Calculated properties

BaF3 (Pmmn, No. 59) was studied in r²SCAN, where its shortest F–F bond length equals 1.93 angstrom and its Ba–F nearest-neighbor distance equals 2.61 angstrom.
Within r²SCAN, ZrNbO4 (Cmmm, No. 65) is found to have a Nb–O nearest-neighbor distance of 2.04 angstrom and a Zr–O nearest-neighbor distance of 2.10 angstrom.